Computed values

α-cristobalite SiO2(101) surface with 4.9 NH2/nm², reaction N-H* + BCl3 → N-BCl2* + HCl (first ligand exchange), 1.63 nm² cell | r²SCAN+rVV10 (remark: the surface is metastable, as it has a lower form) | newly formed B–N bond distance in the final state 1.38 Å